Calculated properties

Crystal, Symmetry, System, Theory, Remark, Result
SmCuS2, P21/c, -, r²SCAN+rVV10, -, shear modulus μ 46 GPa; Young's modulus E 117 GPa
monoclinic Pb5TeO8, P21/c, -, HSE06 hybrid DFT, -, V/N 17.8 Å³/atom
ScCuSi, P-62m, -, r2SCAN meta-GGA, -, shear modulus μ 84 GPa; Young's modulus E 204 GPa
triclinic CuCd2(PO4)2, P-1, "temperature: 300, mass of: Cd, mass: 24.3", "Boltzmann equation in the hybrid HSE06, with Cd's mass set to 24.3", without scattering by spins, "HSE06 Boltzmann-transport mean phonon thermal conductivity at 300 K with mass substitution on one element 5.95 W/(m K); largest principal value of the HSE06 BTE lattice thermal conductivity tensor at 300 K after mass substitution on one element 6.93 W/(m K); lattice thermal conductivity along the least conductive direction at 300 K (BTE, HSE06, atomic mass of one element changed) 4.56 W/(m K); lattice thermal conductivity anisotropy ratio κ_max/κ_min at 300 K (BTE, HSE06, one element's mass changed) 1.52; average κ_L without isotope scattering at 300 K (HSE06 BTE, one element's mass modified) 5.96 W/(m K); κ_lat(300 K) along the a axis from the BTE with HSE06 force constants and mass substitution on one element 6.72 W/(m K)"